First-principles data

With transition-state theory on RPBE//r2SCAN+rVV10, we obtain for the etch step (*O)2SiF2 + HF(g) + HF(g) → (*O)SiF3 + *OH + HF(g) (HF breaking the Si-O back bond, with a second HF as the proton's relay; once the site has reacted with 1 HF) on amorphous SiO2 with an OH coverage of 4.1 nm⁻² (initial Si site coordination: 2 F at 1.57/1.58 Å + 2 O at 1.59/1.61 Å, A_cell = 1.45 nm²) (remark: r2SCAN+rVV10 missed its lab check on barriers; one patch of a glass that a learned potential made; one site of one small amorphous model; the surface is metastable, as it has a lower form) a log10 of the first-order rate constant in s⁻¹ for reaction of the adsorbed reactant at 25 °C of -12.0, a log10 of the first-order rate constant in s⁻¹ for reaction of the adsorbed reactant at 250 °C of -2.1 and a log10 of the first-order rate constant in s⁻¹ for reaction of the adsorbed reactant at 600 °C of 3.1.

With transition-state theory on ωB97M-V//r2SCAN+rVV10, we obtain for the reaction N-SiH(NMe2)2* + NH3 → N-SiH(NH2)(NMe2)* + HNMe2 (co-reactant's ligand exchange; following N-H* + SiH(NMe2)3 → N-SiH(NMe2)2* + HNMe2; the grafted Si is bonded to one NH of the surface) on β-Si3N4(0001) terminated with 6.0 NH2 and 6.0 NH groups per nm² (slab model with a 1.50 nm² lateral cell) (remark: r2SCAN+rVV10 missed its lab check on barriers) a log₁₀ of the first-order rate constant for reaction from the adsorbed state, in s⁻¹, at 300 °C of -4.1 and a log₁₀ of the first-order rate constant for reaction from the adsorbed state, in s⁻¹, at 400 °C of -1.8.

Calculations on the etch step (*Ge)(*GeH)(*Si)Si(OH) + H2O(g) + H2O(g) → (*GeH)(*Si)Si(OH)2 + *GeH + H2O(g) (H2O breaking the Si-Ge back bond, with a second H2O as the proton's relay) on (100) surface of Si0.5Ge0.5 in the 2×1 reconstruction with one H at each end of every dimer (initial d(Si–O) = 1.66 Å, d(Si–Si) = 2.36 Å, d(Si–Ge) = 2.40 and 2.47 Å at the reacting Si, 2.40 Å bond cleaved, 1.22 nm² supercell) with transition-state theory on rev-vdW-DF2//r2SCAN+rVV10 (remark: r2SCAN+rVV10 missed its lab check on barriers; one random arrangement of the alloy) yield a base-10 logarithm of the first-order rate constant in s⁻¹ for reaction of the adsorbed reactant at 25 °C of -11.5, a base-10 logarithm of the first-order rate constant in s⁻¹ for reaction of the adsorbed reactant at 250 °C of -2.0 and a base-10 logarithm of the first-order rate constant in s⁻¹ for reaction of the adsorbed reactant at 600 °C of 3.0.

Calculations on the reaction Cl* + H* → HCl(g) (recombinative desorption) at the two atoms of one dimer (Ge-Cl and Ge-H) on otherwise H-covered Ge(001)-2×1 at ε∥ = −3.0% (slab model with a 2.41 nm² lateral cell) with transition-state theory on RPBE//r2SCAN+rVV10 (remark: r2SCAN+rVV10 missed its lab check on barriers; the products lie above the transition state) yield a log10 k (k in s⁻¹) at 300 °C of 0.4, a log10 k (k in s⁻¹) at 400 °C of 2.3 and a log10 k (k in s⁻¹) at 500 °C of 3.7.

With transition-state theory on HSE06-D3(BJ)//r2SCAN+rVV10 with a ωB97M-V cluster correction, we obtain for the reaction Si-H* + MoO2Cl2 → Si-Cl* + MoHO2Cl (ligand's swap with surface hydrogen) on Si(100)-(2×1), with one H on each dimer atom (1.18 nm² cell) (remark: not checked against measurements) a log₁₀ of the first-order rate constant for reaction from the adsorbed state, in s⁻¹, at 300 °C of 3.1 and a log₁₀ of the first-order rate constant for reaction from the adsorbed state, in s⁻¹, at 400 °C of 4.4.

Calculations on the reaction SiMe3* → SiMe2* + Me* (further dissociation; following SiMe3(NMe2) → SiMe3* + NMe2*; the grafted Si is bonded to three Ru of the surface) on clean (0001) surface of Ru (slab model with a 1.01 nm² lateral cell) with transition-state theory on rev-vdW-DF2//r2SCAN+rVV10 (remark: not checked against measurements) yield a log10 k (k in s⁻¹) at 100 °C of 10.2, a log10 k (k in s⁻¹) at 200 °C of 10.7, a log10 k (k in s⁻¹) at 300 °C of 11.0 and a log10 k (k in s⁻¹) at 400 °C of 11.3.

With transition-state theory on HSE06-D3(BJ)//r2SCAN+rVV10, we obtain for the reaction Bi (adatom) + P (top layer) → Bi (top layer) + P (adatom) (an adatom's exchange into the top layer) on clean InP(110) (1.47 nm² cell) (remark: not checked against measurements; a lower path may exist) a log10 k (k in s⁻¹) at 400 °C of 1.5, a log10 k (k in s⁻¹) at 550 °C of 3.5 and a log10 k (k in s⁻¹) at 700 °C of 4.8.

With transition-state theory on rev-vdW-DF2//r2SCAN+rVV10, we obtain for the reaction Cl* + H* → HCl(g) (recombinative desorption) at neighbouring atoms of two dimers in one row (Si-Cl and C-H) on otherwise clean Si(001)-2×1 (2.36 nm² cell) (remark: r2SCAN+rVV10 missed its lab check on barriers; a higher saddle may lie on the way; a state with two lone dangling bonds may have a lower, spin-polarized form; other bonds change too; the products lie above the transition state; the surface rearranged as it relaxed) a log10 k (k in s⁻¹) at 400 °C of -1.5, a log10 k (k in s⁻¹) at 600 °C of 2.1, a log10 k (k in s⁻¹) at 800 °C of 4.4 and a log10 k (k in s⁻¹) at 1000 °C of 5.9.